First-principles data

Compound, Symmetry, Case, Theory, Remark, Fermi contact term for ⁶⁹Ga [MHz], Anisotropic part (A∥ − a_iso)/2 of the ⁶⁹Ga hyperfine interaction [MHz]
wurtzite GaN, "P63mc, #186", "pair made of a Cd-on-Ga substitution and a Mn-on-Ga substitution (CdGa–MnGa), charge 0, spin 3/2, about Cs symmetry, nucleus: Ga with 4 N at 1.93 to 2.00 Å, 3.17 Å from the atom with the most spin", DD-PBE0 on HSE06 geometries, the isotropic part lacks core polarization, 16.5, 0.86